PBEsol gives Al4GaInN6 (space group #8) (-0.8% (100) biaxial strain) a distance from In to its farthest first-shell neighbor of 2.118 Å and a strain component in the direction normal to (100) of 0.634 %.
LDA predicts that thortveitite-type In2O7Si2 (+1.5% (100) biaxial strain) has a distance from In to its farthest first-shell neighbor of 2.214 Å and a strain component in the direction normal to (100) of -1.419 %.
PBE predicts that As3Ga3InP (space group #25) (-1.5% axial strain in the [010] direction) has a distance from In to its farthest first-shell neighbor of 2.637 Å and an average Poisson strain of 0.346 %.
PBEsol gives GaIn2Te4Tl (space group #23) (-2.4% (100) biaxial strain) a distance from In to its farthest first-shell neighbor of 3.510 Å and a strain component in the direction normal to (100) of 1.593 %.
PBE gives AlIn2N3 (space group #36) a distance from In to its farthest first-shell neighbor of 2.195 Å.
PBEsol predicts that AlGaInN3 (space group #36) (+1% (010) biaxial strain) has a distance from In to its farthest first-shell neighbor of 2.169 Å and a strain component in the direction normal to (010) of -0.718 %.
LDA gives Al2As4BIn (space group #6) (-1.6% axial strain in the [100] direction) a distance from In to its farthest first-shell neighbor of 2.557 Å and an average Poisson strain of 0.552 %.
PBEsol predicts that ordered In0.5Ga0.5N (space group #8) (-4.5% axial strain in the [001] direction) has a distance from In to its farthest first-shell neighbor of 2.152 Å and an average Poisson strain of 1.360 %.